crystal; symmetry; system; method; remark; formation energy relative to that of off-center F on Al's site, at the 2d Al site [eV]
CuAl; C2/m; F at a vacancy of Cu near Cu on Al's site, replacing one 2d Al atom, cell with β = 125°; RPBE; not checked against measurements; -0.62